Calculated properties

crystal	system	functional	remark	result
H-terminated Si(001)-(2×1)	band of the scissor of SiH2 bonded to two Si (2 modes per cell) at the reacting site before the step H* + H* → H2(g) (with one atom from each of two neighbouring top atoms that aren't dimerised (SiH-H and SiH-H); each site atom also has an outer H), slab model with a cell area of 2.4 nm²	rev-vdW-DF2	-	ω_harm (intensity-weighted mean) 881 cm⁻¹
Q³ α-cristobalite SiO2(101) surface (4.9 SiOH nm⁻²)	band of the Si-O stretch of OH bonded to Si (mixed with the motion of the slab's own bonds; one mode per cell) at the reacting site after the step O-Hf(C5H5)(NMe2)2* → O-HfH(C5H5)(NMe2)* + MeN=CH2 (earlier: HfCp(NMe2)3 binds at O-H and loses NMe2 as HNMe2), slab model with a cell area of 1.6 nm²	rev-vdW-DF2	such values missed their lab check in r2SCAN+rVV10; the product may have lower forms	ω_harm 882 cm⁻¹
β-Si3N4(0001) covered with NH2 (6.0 nm⁻²) and NH (6.0 nm⁻²)	band of the bend of NH bonded to two Si (the higher in wavenumber of 2 such; one mode per cell) at the reacting site before the step N-H* + SiMe3Cl → N-SiMe2Cl* + CH4, slab model with a cell area of 1.5 nm²	HSE06-D3(BJ)	such values missed their lab check in r2SCAN+rVV10	ω_harm 1225 cm⁻¹